First-principles data

Compound; Space group; Case; Functional; Nb–neighbour distance averaged over the 8 closest atoms [angstrom]
Sc2TaNbRu2Fe2; Pma2; 2:2 superlattice; DFT (PBEsol); 2.636